Computed values

At the ωB97M-V/SMD//B3LYP-D4 level, oxidative attack of aqueous HO2⁻ on the Si–H bond of SiHF2-H (3 additional explicit water molecules, 1 M etchant, stepwise oxidation) (remark: this method missed its lab check; no saddle was found, so a constrained structure stands in for it) shows an electronic energy ΔE of transition state 1 (hydrogen transfer and Si–O bond formation) referenced to the free reactants of -16.6 kJ mol⁻¹.